NiPdGa₂ in P2₁ was studied in r²SCAN, where its intraband plasma frequency equals 3.79 eV, its root-mean-square Fermi velocity equals 5.01 ×10⁵ m/s, its ρ0λ product equals 18.0 ×10⁻¹⁶ Ω m², its min. plasma freq. equals 3.60 eV, its largest principal value of ωp equals 3.93 eV and its ρλ product along the best axis equals 17.0 ×10⁻¹⁶ Ω m². Within r²SCAN, Ca₂Rh₃Bi in R3̄m is found to have an intraband plasma frequency of 3.47 eV, a root-mean-square Fermi velocity of 4.25 ×10⁵ m/s, a ρ0λ product of 18.6 ×10⁻¹⁶ Ω m², a min. plasma freq. of 3.10 eV, a largest principal value of ωp of 4.11 eV and a ρλ product along the best axis of 15.5 ×10⁻¹⁶ Ω m². Hf2RuRh in Pmma was studied in r²SCAN, where its absorption cross section per unit volume of a small sphere in water from 400 to 700 nm equals 14 μm²/μm³ and its absorption cross section per unit volume of a small sphere in water from 700 to 1350 nm equals 7.6 μm²/μm³. Dy₃SbO₃ in C2/m was studied in r²SCAN, where its antimony electric field gradient (Vzz) equals 3.83 ×10²¹ V/m², its Sb quadrupolar asymmetry parameter ηQ equals 0.33, its Sb quadrupolar coupling magnitude equals 50.3 MHz and its maximum antimony nuclear quadrupole resonance (NQR) frequency equals 14.8 MHz.